Computed values

compound	system	method	remark	binding energy E<sub>b</sub> of the hafnium 4f7/2 level with respect to the vacuum level of the surface without adsorbates (calibrated to one measured line) [eV]
OH-terminated m-HfO<sub>2</sub>(-111) (terminal OH: 2.3 nm⁻², bridging OH: 2.3 nm⁻²)	surface Hf atom (bonded to 6 O, and to O of the adsorbate; 1.9 Å below the adsorbate-free surface's top heavy atom) beside the adsorbed product of the step O-Hf(C5H5)(NMe2)2* + O3 → O-Hf(C5H5)(NMe2)(NMeCH2-OOOH)* (earlier: HfCp(NMe2)3 binds at O-H and loses NMe2 as HNMe2), surface coverage 0.76 nm⁻²	r2SCAN ΔSCF on r2SCAN+rVV10 geometries	its lab check passed, but had no case like this; its calibration, in a metal, may not carry over; the product may have lower forms; less sure for a transition metal in a compound	21.41